DFT results

At the HSE level, a neutral Al vacancy defect (site 1 of 3) in Ga3Al3PSb5 (P3m1, trigonal) (36-atom cell) shows a total spin moment per cell of 0.982 μ_B and a largest atomic spin magnetic moment of 0.125 μ_B.

According to GGA-PBEsol, PbAlGaO4 (lead aluminum gallium oxide) (Cc, monoclinic) has a density of 5.969 g cm⁻³, a mean distance to the closest neighbouring atom of 1.852 Å, a unit-cell parameter a of 5.172 Å, a b lattice parameter of 9.291 Å, a lattice parameter c of 8.520 Å and an angle between the a and c axes of the conventional cell of 90.02 deg.

At the LDA level, the Si3C (11-20) surface (R3m, rhombohedral) (4.9 Å film) shows a density of electronic states g(E) within roughly 0.2 eV on either side of the Fermi level of 0.352 states/eV per atom.

At the GGA-PBEsol level, the CsTlP2S6 (100) surface (Imm2, orthorhombic) (14.2 Å film) shows an ionisation energy of 5.7 eV.